3C-SiC in F-43m
functional: WC
remark: doubtful: it includes the strain energy of another functional's geometry
energy relative to the R3m structure: -0.04 meV/atom

zinc-blende SiSn
functional: PBEsol
remark: doubtful: it includes the strain energy of another functional's geometry
energy relative to the R3m structure: -50.54 meV/atom

CaBi2O4 in Fd-3m
functional: BLYP
remark: doubtful: it includes the strain energy of another functional's geometry
energy relative to the R3m structure: 34.39 meV/atom

tetragonal perovskite PbTiO3
functional: PBEsol+U
energy relative to the R3m structure: -2.49 meV/atom

cubic SrTiO3 in Pm-3m
functional: WC
remark: doubtful: it includes the strain energy of another functional's geometry
energy relative to the R3m structure: -2.93 meV/atom

4H-ZnS in P6_3mc
functional: revTPSS
remark: doubtful: it includes the strain energy of another functional's geometry
energy relative to the R3m structure: 0.17 meV/atom

spinel MgGa2O4 in Fd-3m
functional: r²SCAN
remark: doubtful: it includes the strain energy of another functional's geometry
energy relative to the R3m structure: -13.02 meV/atom

Pb2SSe in R-3m
functional: PBE
energy relative to the R3m structure: -179.4 meV/atom

cubic BaTiO3
functional: PBE
energy relative to the R3m structure: 14.68 meV/atom